First-principles data

r²SCAN run on tetragonal Mg6SnAl [P4/mmm], +1% biaxial strain in the (100) plane finished: cell parameter along the c axis = 8.864 angstrom, D_calc = 2.803 g/cm^3, avg. NN distance r_NN = 3.079 angstrom, shortest center-to-vertex distance in the Mg coordination polyhedron = 3.064 angstrom, d_max from Mg to its first coordination shell = 3.191 angstrom, strain perpendicular to the (100) plane = -0.649 %
r²SCAN run on orthorhombic CoNiSi4 [Pmmn] finished: d_max from Co to its first coordination shell = 2.306 angstrom
HSE06 run on monoclinic NaSeO2F [P21/m] finished: computed band gap = 5.1 eV
SevenNet-0 (machine-learned potential) run on Fe2PdNi5 [Pmmm] finished: bulk elastic modulus = 165 GPa
GGA-PBEsol run on monoclinic Mg2ZnSnO4 [C2/m] (remark: doubtful: it relaxed to a cell whose proportions differ from the given one's by over 8%) finished: hole effective mass m_h* harmonically averaged over directions = 1.351 m_0, Hill-averaged shear modulus G_H = 50.38 GPa, VRH Young's modulus = 134.2 GPa, median photon energy of the optical transitions = 4.814 eV, ν_VRH = 0.332
r²SCAN run on tetragonal Ir3Al [I4/mcm], at 10 GPa finished: relative change in volume ΔV/V_0 = -3.022 %
GGA-PBEsol run on tetragonal Cs2CrClBr5 [I4mm], +2.4% biaxial strain in the (001) plane, other dimensions held finished: near-Fermi-level density of states (DOS, window half-width ≈ 0.2 eV) = 1.130 states/eV per atom, electron spin polarization in an energy window around E_F = 72.24 %, max. atomic spin moment m_s = 2.093 Bohr magnetons, strain energy = 2.828 meV per atom, mean biaxial stress (tension positive) = 0.499 GPa
TASK run on cubic KNaMnH6 [F-43m] (remark: doubtful) finished: hole effective mass m_h* harmonically averaged over directions = 1.970 m_0
optB88-vdW run on Mo2GaC MAX phase [P63/mmc], +6.75% shear strain between [1-100] and [11-20] finished: near-Fermi-level density of states (DOS, window half-width ≈ 0.2 eV) = 0.609 states/eV per atom
r2SCAN+D3(BJ) run on triclinic PdTe2Br6 [P-1] finished: computed min. direct gap = 1.748 eV
revTPSS run on rhombohedral Y2Zn17 [R-3m], +2.4% biaxial strain in the (0001) plane finished: near-Fermi-level density of states (DOS, window half-width ≈ 0.4 eV) = 0.259 states/eV per atom
GGA-PBEsol run on rhombohedral TiWCSi [R3m], on the lattice of ZrWCSi finished: near-Fermi-level density of states (DOS, window half-width ≈ 0.2 eV) = 0.627 states/eV per atom, Fermi-surface average of v_F = 3.404 10⁵ m/s
GGA-PBEsol run on orthorhombic TiNi6Al [Pmm2] finished: formation energy per atom = -0.4 eV atom⁻¹
HSE06 run on monoclinic La2TaNbO8 [C2], +1.6% biaxial strain in the (100) plane finished: d_max from O to its first coordination shell = 1.913 angstrom
MACE-MPA-0 (machine-learned potential) run on orthorhombic Hg2Cd3Se4Te [Imm2], +1% biaxial strain in the (100) plane finished: strain energy = 1.237 meV per atom, mean biaxial stress (tension positive) = 0.623 GPa
vdW-DF2 run on Sn3SiO8 [C222] finished: computed min. direct gap = 0.417 eV